a-InZnO (In:Zn = 1:3), Zn atom (bonded to 4 O; 2.99 Å from the defect) at interstitial H (charge -1; as H on metal; nearest metals Zn at 1.7 Å, Zn at 1.8 Å, Zn at 2.4 Å, Zn at 3.0 Å and Zn at 3.3 Å) by r²SCAN (remark: such values missed their lab check; a learned potential made the glass; it may ionize in a larger cell; usually not the lowest form at this charge) → C_Q(⁶⁷Zn) -22.8 MHz, quadrupolar asymmetry parameter ηQ 0.84
the reaction Al(CH3)* → Al* + CH3* on Al/Rh-terminated RhAl(110) precovered with 15.8 Al per nm², 1.01 nm² cell by r2SCAN+rVV10//rev-vdW-DF2 (remark: the same calculation in rev-vdW-DF2 missed its lab check on clean surfaces' barriers) → ΔEa,app (covered − clean), with gas-phase reference states 0.77 eV
(100) germanium with a 2×1 dimer reconstruction and every dimer atom singly F-terminated, etch step (*Ge)GeF3 + HCl(g) → *GeH + GeClF3(g) (HCl breaking the last Ge-Ge back bond; once the site has reacted with 2 F2), cell area 1.28 nm² by r2SCAN+rVV10 (remark: not checked against measurements) → reactant adsorption energy (negative if bound) -0.41 eV, E(separated products) − E(separated reactants) at the best site found 0.30 eV
La₂O₃(0001) (hexagonal, hydroxylated, 10.0 OH/nm²), surface O atom (bonded to H and 2 La, and to Al of the adsorbate; donating an H bond to O; 0.2 Å above the adsorbate-free surface's top heavy atom) beside the adsorbed product of the step O-AlEt2* + H2O → O-AlEt(OH)* + C2H6 (earlier: AlEt3 monomer binds at O-H and loses Et as C2H6), at a coverage of 0.83/nm² by r2SCAN on r2SCAN+rVV10 geometries (remark: one of several forms of this termination; the surface is metastable, as it has a lower form; the product may have lower forms; a little less sure, as it converged slowly) → final-state Bader charge of O, including the core-hole charge -0.91 e
thermal ALD of HfSi on Si-terminated HfSi(210) (axes b < c < a) from Hf(N(CH3)2)4, then Si2H6, doses: 10 Pa for 2 s then 100 Pa for 10 s, with 5 s purges by a mean-field microkinetic model on rev-vdW-DF2 (worse than guessing on published processes) (remark: this model missed its lab check; growth from the precursor alone may be false; the model has no sink for the precursor's carbon, so any that stays limits growth; saturation is unsure, as dense layers rebuild the surface; no growth of HfSi, with solid C favoured; that may be false, as this functional puts deposition too far uphill; the precursor alone deposits more if its residues can form a compound; not yet steady) → net growth per cycle (GPC) of Hf at 300 °C 0.00 atoms/nm², net growth per cycle (GPC) of Si at 300 °C 0.0080 atoms/nm²
a-GaZnO (Ga:Zn = 5:1), O atom (bonded to 2 Ga and 1 Zn; 3.14 Å from the defect) at interstitial H (charge -1; as a hydroxyl; nearest metals Ga at 2.4 Å, Ga at 2.5 Å, Ga at 2.5 Å, Ga at 2.6 Å and Zn at 2.6 Å) by r²SCAN (remark: not checked against measurements; a learned potential made the glass; metals trap two of the electrons; includes a lasting rearrangement of the glass; without the cell's charged background, about 0.2 eV higher per unit of positive charge; with the core hole its sign may differ) → O 1s binding energy shift without final-state effects, relative to the O average in the defect-free film -0.41 eV, defect-induced initial-state shift in the O 1s binding energy of the same atom 0.02 eV
amorphous MgSiO3, reaction Si-O + H2 → Si-H + H-O of one molecule with one Si-O bond, lowest found in a search over such bonds by rev-vdW-DF2 on r2SCAN+rVV10 geometries (remark: the same calculation in r2SCAN+rVV10 missed its lab check on reaction energies; a learned potential made the glass; the search is unsure in glasses with a metal) → ΔE_rxn (vs. free molecule + empty glass, negative = favourable) 0.21 eV
β-Si₃N₄(0001) surface with 6.0 OH and 6.0 NH groups per nm², surface N atom (bonded to 2 H and 2 Si; donating 2 H bonds to O; 1.3 Å below the adsorbate-free surface's top heavy atom) beside intact adsorbed AlMe2Cl, at a coverage of 0.67/nm² by r2SCAN+rVV10 (remark: the surface is metastable, as it has a lower form; a bond of the surface opens) → N-H bond length (min) 1.03 Å, largest bond length d(N–H) 1.06 Å, r(N-Si) 1.82 Å, H-to-acceptor separation in the shortest hydrogen bond donated to oxygen 1.63 Å